Task: estimate the r²SCAN+U result for orthorhombic Cu2 Ga1 O7 Sm1 Sr2 (space group Ima2, #46).
Answer: absolute value of eQV_zz/h at the copper nucleus 56.5 MHz, position of the highest-frequency peak in the copper NQR spectrum 28.3 MHz, EFG tensor eigenvalue V$_{zz}$ for Ga -9.21 ×10²¹ V/m², Ga-site field-gradient asymmetry parameter 0.16, absolute value of eQV_zz/h at the gallium nucleus 38.1 MHz and position of the highest-frequency peak in the gallium NQR spectrum 19.1 MHz

Task: estimate the r²SCAN+U result for trigonal Cs1 F6 K1 W1 (space group P$\bar{3}$1c, #163).
Answer: absolute value of eQV_zz/h at the potassium nucleus 2.66 MHz, position of the highest-frequency peak in the potassium NQR spectrum 1.33 MHz, EFG tensor eigenvalue V$_{zz}$ for W 37.6 ×10²¹ V/m², W-site field-gradient asymmetry parameter 0.00, EFG tensor eigenvalue V$_{zz}$ for F 8.02 ×10²¹ V/m² and F-site field-gradient asymmetry parameter 0.41

Q: What does DFT-r2SCAN give for PtCu4Zn4 (space group I4/mmm)?
A: The absolute value of eQV_zz/h at the zinc nucleus is 4.18 MHz and the position of the highest-frequency peak in the zinc NQR spectrum is 1.15 MHz.

Task: estimate the DFT-r2SCAN result for rhombohedral Ga1 In1 Mg1 O4 (space group R3m, #160).
Answer: absolute value of eQV_zz/h at the indium nucleus 157 MHz, position of the highest-frequency peak in the indium NQR spectrum 26.2 MHz, EFG tensor eigenvalue V$_{zz}$ for Ga -7.15 ×10²¹ V/m², Ga-site field-gradient asymmetry parameter 0.00, absolute value of eQV_zz/h at the gallium nucleus 29.6 MHz and position of the highest-frequency peak in the gallium NQR spectrum 14.8 MHz